Calculated properties

MgHgGeS4 (001) (I-4, No. 82)
functional: DFT (r2SCAN)
semi-local DFT ionization potential (IP): 7.07 eV
semilocal electron affinity χ = E_vac − E_C: 5.04 eV

Hg3UCl12 (P-31m), (0001) surface
functional: r2SCAN+rVV10
semi-local DFT ionization potential (IP): 7.87 eV
semilocal electron affinity χ = E_vac − E_C: 6.43 eV